First-principles data

At the r2SCAN+rVV10 level, orthorhombic GaGeTe3 in Cmc2_1, no. 36 shows an imaginary dielectric function ε2 (interband only) at 3 eV of 19 and an imaginary dielectric function ε2 (interband only) at 5 eV of 8.6.

According to r²SCAN, tetragonal Au4La3Sr in P4/mmm, no. 123 has an imaginary dielectric function ε2 (interband only) at 3 eV of 3.4 and an imaginary dielectric function ε2 (interband only) at 5 eV of 8.0.

According to r²SCAN, monoclinic Zn7Au4Ba3 in C2/m, no. 12 has an imaginary dielectric function ε2 (interband only) at 0.5 eV of 75, an imaginary dielectric function ε2 (interband only) at 0.75 eV of 54, an imaginary dielectric function ε2 (interband only) at 1 eV of 39, an imaginary dielectric function ε2 (interband only) at 1.25 eV of 28, an imaginary dielectric function ε2 (interband only) at 1.5 eV of 24 and an imaginary dielectric function ε2 (interband only) at 2 eV of 15.

According to r²SCAN, monoclinic CuPd4Sc in C2/m, no. 12 has an imaginary dielectric function ε2 (interband only) at 0.5 eV of 45, an imaginary dielectric function ε2 (interband only) at 0.75 eV of 30, an imaginary dielectric function ε2 (interband only) at 1 eV of 29, an imaginary dielectric function ε2 (interband only) at 1.25 eV of 26, an imaginary dielectric function ε2 (interband only) at 1.5 eV of 24 and an imaginary dielectric function ε2 (interband only) at 2 eV of 25.